Computed values

- TaNb3S8 in R-3m: MACE-MPA-0 (machine-learned potential) (remark: doubtful: it includes the strain energy of another functional's geometry) mixing energy relative to TaS2 and NbS2 in the R-3m structure -5.445 meV/atom
- Ta3NbS8 in R-3m: DFT-r2SCAN (remark: doubtful: it includes the strain energy of another functional's geometry) mixing energy relative to TaS2 and NbS2 in the R-3m structure -2.728 meV/atom